Co2Mn4O11 [C2/c] by r2SCAN+U => bulk modulus B 234 GPa
Mg3Cr2F12 [P21212] by r2SCAN => maximum atomic magnetic moment μ_max 2.38 μB, magnetisation μ_0M 0.00 T, energy by which FM order is favored over the best competing order -13 meV per magnetic atom
Ti2CuHg [P4mm] by r2SCAN => bulk modulus B 121 GPa
Al8NbMo3N16H8 [P63/mmc] by r2SCAN => modulus of rigidity (G) 55 GPa, modulus of elasticity in tension 135 GPa
AuWSbO6 [C2/c] by r2SCAN+U => volume per atom 13.9 A^3/atom
(310)-oriented Y5Ag2Sb surface [I4/mcm] by r2SCAN+rVV10 => surface energy γ 1.23 J m-2
Cs3B2C6 [R-3m] by r2SCAN+rVV10 (remark: the magnetic order is undecided) => maximum atomic magnetic moment μ_max 0.03 μB, magnetisation μ_0M 0.02 T, modulus of the electron spin polarization P(E_F) 12 %
Ca2BiI [C2/c] by r2SCAN => volume per atom 35.4 A^3/atom